Simulation summary

r2SCAN+rVV10 gives a free-standing (010) slab of monoclinic (P21/c) ZrO$_{2}$ with 6 cation layers (2 HCl adsorbed on each surface per 27 Å² cell) (remark: the same calculation in HSE06 missed its lab check; sensitive to the arrangement of H; the k-mesh can miss a band edge) an ionisation energy from the bulk band edge (mean of both faces) of 8.53 eV.
one-shot HSE06 on r2SCAN+rVV10 orbitals and geometries gives a free-standing (111) slab of polar orthorhombic (Pca21) Hf$_{0.5}$Zr$_{0.5}$O$_{2}$ with 4 cation layers (P ∥ c, alt. Hf/Zr planes, F⁻ ads. on (+) face, O swapped for F on (−) face, 1 each per 45 Å²) (remark: not checked against measurements; the k-mesh can miss a band edge) an IP of the P+ surface of 8.15 eV, an ionization energy of the negative polar surface of 7.77 eV, a χ (P⁺ surface) of 2.57 eV, an electron affinity of the negative polar surface of 2.19 eV and a computed band gap (counting any surface states) of 5.58 eV.
one-shot HSE06 on r2SCAN+rVV10 orbitals and geometries predicts that a free-standing (001) slab of monoclinic (P21/c) HfO$_{2}$ with 6 cation layers (1 HCl adsorbed on each surface per 26 Å² cell) (remark: this method missed its lab check; sensitive to the arrangement of H; the k-mesh can miss a band edge) has an ionisation energy from the bulk band edge (mean of both faces) of 8.64 eV.